vacuum-separated HfO$_2$ (100) slab containing 6 cation layers and constructed from the monoclinic structure (space group P21/c), each surface carrying 2 added HCl per 27 Å² by r2SCAN on r2SCAN+rVV10 geometries (remark: not checked against measurements; sensitive to the arrangement of H) -> absolute vacuum-level difference between the two surfaces 0.00 eV
free-standing ZrO$_2$ slab (parent phase: tetragonal P42/nmc, orientation: (110), cation layers: 6), Miller indices referred to a 3.6 × 3.6 × 5.2 Å cell, 2 H$_2$O adsorbed per 26 Å² surface cell on each side by r2SCAN on r2SCAN+rVV10 geometries (remark: not checked against measurements; sensitive to the arrangement of H) -> absolute vacuum-level difference between the two surfaces 0.01 eV